crystal, space group, system, theory, remark, energy of substitution [eV]
Lu₂CdS₄, I4₁/amd, "point defect Ag_Cd, 1 in every 4 substituted", MACE-MPA-0 (machine-learned potential), -, 1.13
R8 Ge, R3̄, "point defect Ga_Ge (site 1 of 2), 1 in every 32 substituted", rSCAN, doubtful: it includes the strain energy of another functional's geometry, 0.14
ordered Ga₀.₅Al₀.₅N, Cm, "point defect P_N (site 2 of 6), 1 in every 12 substituted", PET-OMat-S+D3(BJ) (machine-learned potential), -, 3.17
Ga₁₃Ge₂, R3̄m, "point defect N_Ga (next to 2 Ge), 1 in every 26 substituted", DFT-r2SCAN, doubtful, 1.49
ordered Ge₁.₅Si₁.₅N₄, R3, "point defect Al_Ge, 1 in every 6 substituted", PW91, doubtful: it includes the strain energy of another functional's geometry, -1.73
In₂GaAsSb₂, Pmn2₁, "point defect Se_As, 1 in every 4 substituted", DFT-PBEsol, -, -0.13
inverse perovskite LiBaF₃, -, "point defect Zn_Li, 1 in every 8 substituted", PBE+D4, -, 5.66
Rh3Si2, P-3m1, "Co substituting for Rh (12-fold site), 1 in 18", PET-OMat-S (machine-learned potential), -, 0.81
ordered WGe₀.₅Si₁.₅, Fdd2, "point defect Sn_Si (next to 3 Ge, 2 Si and 5 W), 1 in every 12 substituted", PET-OMat-S (machine-learned potential), -, 1.94
BaIr₂P₂, I4/mmm, "point defect Se_P, 1 in every 10 substituted", AM05, doubtful: it includes the strain energy of another functional's geometry, 0.99
Pt3PdSi4, Pm, "Ge substituting for Si (site 3 of 4), 1 in 16", DFT-r2SCAN, doubtful: it includes the strain energy of another functional's geometry, 0.43
Zr₂CSn MAX phase, -, "point defect B_C, 1 in every 8 substituted", DFT (LDA), doubtful: it includes the strain energy of another functional's geometry, 0.78
In₃P₂Sb, P3m1, "point defect Te_Sb, 1 in every 4 substituted", DFT-PBE, doubtful, -0.25
corundum-type In₂O₃, -, "point defect Zr_In, 1 in every 12 substituted", DFT-PBEsol, -, -4.27
MoSiC₂, P3m1, "point defect As_C (next to 4 Mo), 1 in every 16 substituted", revPBE, doubtful: it includes the strain energy of another functional's geometry, 1.04
ordered In₀.₂₅Ga₀.₇₅As, Amm2, "point defect Zn_In, 1 in every 4 substituted", DFT-PBE, -, 0.29